The oxygen recoil atom in Si₂N₂O (sinoite-type, c < b < a setting, 2-coordinated by Si, 200-atom cell, T = 0 K, PKA direction ~3° from [010], 74° from the closest bond direction, passing 1.6 Å from the Si atom 0.4 Å ahead, one run, E_PKA = 18.8 eV) was studied in r2SCAN molecular dynamics, where its time to peak potential energy equals 38.1 fs, its recoil atom displacement at peak potential energy equals 3.58 Å, its minimum N–N pair separation r_min attained in the simulation box equals 2.55 Å, its minimum N–O distance reached in the cell equals 2.05 Å, its minimum N–Si distance reached in the cell equals 1.61 Å and its minimum O–O pair separation r_min attained in the simulation box equals 1.29 Å.